DFT results

PET-OMAD-S (machine-learned potential) run on WMoN2 in Pmm2, #25, (001) plane strained biaxially by +2% finished: V/N = 10.2 A^3/atom
CHGNet 0.3.0 (machine-learned potential) run on cubic double perovskite MgSr2TeO6 in Fm-3m finished: V/N = 12.9 A^3/atom